First-principles data

Crystal & Symmetry & Case & Theory & Remark & Volume per atom [Å³ per atom] \\
\hline
Sr$_2$TiSnO$_6$ & No. 99 & biaxially strained by +0.75% in the (001) plane & rigid-ion Morse (force field) & doubtful & 12.9 \\